Simulation summary

compound, space group, system, theory, remark, CQ(⁶³Cu) [MHz], EFG asymmetry (Vxx − Vyy)/Vzz
monoclinic hafnium oxide, P2_1/c, "Lu_Hf–Cu_i complex, charge -1, spin 1/2, about C1 symmetry, nucleus: Cu with 4 O at 1.96 to 2.34 Å, 3 Hf at 2.59 to 2.74 Å and 1 Lu at 2.64 Å, part of the defect and with the most spin", HSE06, not checked against measurements; this charge is never the stable one, -43.3, 0.39